| Crystal | Space group | Case | Functional | Result |
|---|---|---|---|---|
| Ge3 Si13 | Cm, No. 8 | (001) plane strained biaxially by -1.6% | Tersoff (force field) | atomic volume 20.1 Å³ per atom |
| Na3LiS4 (sodium lithium sulfide) | P-3m1, No. 164 | +2.4% biaxial (0001) strain at constant perpendicular cell length | PBEsol | strain energy 5.496 meV per atom; ⟨σ_∥⟩ (tension positive) 1.816 GPa |
| intermetallic RuCoNi2 | F-43m, No. 216 | - | optB88-vdW | average DOS within approximately ±0.2 eV of the Fermi level 1.583 states/eV per atom; Fermi-surface average of v_F 1.687 10⁵ m/s; spin polarization near the Fermi level 2.78 %; highest spin magnetic moment among all atomic sites 1.709 μ_B |
| intermetallic TiMoCo6 | P-6m2, No. 187 | (0001) plane strained biaxially by +2.4% | LDA | average DOS within approximately ±0.2 eV of the Fermi level 1.093 states/eV per atom |